Calculated properties

r2SCAN meta-GGA predicts that Y2MgIn (Fm-3m) has a mean Bader charge (Y) of 1.25 e, a mean Bader charge (Mg) of -0.05 e and a mean Bader charge (In) of -2.45 e.
r2SCAN meta-GGA gives Ca₃Ni₇Zn₂ (No. 166) a mean Bader charge (Ca) of 1.29 e, a mean Bader charge (Ni) of -0.55 e and a mean Bader charge (Zn) of -0.02 e.
r2SCAN meta-GGA gives Mo₄RuV₅ (No. 123) a mean Bader charge (V) of 0.74 e, a mean Bader charge (Mo) of -0.62 e and a mean Bader charge (Ru) of -1.20 e.
r2SCAN meta-GGA predicts that GaLa₅Sn₂ (No. 140) has a mean Bader charge (La) of 1.09 e, a mean Bader charge (Ga) of -1.62 e and a mean Bader charge (Sn) of -1.93 e.
r2SCAN meta-GGA predicts that alpha-calcium borohydride (No. 70) has a mean Bader charge (Ca) of 1.61 e, a mean Bader charge (B) of 1.80 e and a mean Bader charge (H) of -0.65 e.
r2SCAN meta-GGA gives PdPtW (No. 44) a mean Bader charge (W) of 1.06 e, a mean Bader charge (Pd) of -0.34 e and a mean Bader charge (Pt) of -0.72 e.
r2SCAN meta-GGA gives CHfNbSn (No. 186) a mean Bader charge (Hf) of 1.61 e, a mean Bader charge (Nb) of 1.26 e, a mean Bader charge (Sn) of -0.82 e and a mean Bader charge (C) of -2.06 e.
r2SCAN meta-GGA predicts that CaY4Se5 (R-3m) has a mean Bader charge (Ca) of 1.46 e, a mean Bader charge (Y) of 1.69 e and a mean Bader charge (Se) of -1.65 e.
r2SCAN meta-GGA predicts that shandite-type In₂Ni₃Se₂ has a mean Bader charge (Ni) of -0.03 e, a mean Bader charge (In) of 0.65 e and a mean Bader charge (Se) of -0.61 e.
r2SCAN+rVV10 gives Cs₂S₆Sc₂U (No. 12) a mean Bader charge (Cs) of 0.82 e, a mean Bader charge (Sc) of 1.88 e, a mean Bader charge (U) of 2.13 e and a mean Bader charge (S) of -1.25 e.
r2SCAN+rVV10 gives Ni₃P₂Se₈ (No. 164) a mean Bader charge (Ni) of 0.44 e, a mean Bader charge (P) of 0.51 e and a mean Bader charge (Se) of -0.29 e.
r2SCAN+rVV10 gives CoOs(NH3)6(SCN)6 (P-1) a mean Bader charge (Co) of 1.31 e, a mean Bader charge (Os) of 0.87 e, a mean Bader charge (C) of 0.60 e, a mean Bader charge (N) of -1.24 e, a mean Bader charge (H) of 0.44 e and a mean Bader charge (S) of 0.19 e.
r2SCAN meta-GGA gives CaTeO₃ (calcium tellurite) (No. 62) a mean Bader charge (Ca) of 1.63 e, a mean Bader charge (Te) of 2.29 e and a mean Bader charge (O) of -1.31 e.
r2SCAN meta-GGA predicts that Nb5Ga3 (I4/mcm) has a mean Bader charge (Nb) of 0.59 e and a mean Bader charge (Ga) of -0.99 e.
r2SCAN+U gives MnO₂Zn (No. 33) a mean Bader charge (Zn) of 1.28 e, a mean Bader charge (Mn) of 1.45 e and a mean Bader charge (O) of -1.36 e.
r2SCAN meta-GGA gives InPt₄Zr (No. 63) a mean Bader charge (Zr) of 1.94 e, a mean Bader charge (Pt) of -0.71 e and a mean Bader charge (In) of 0.90 e.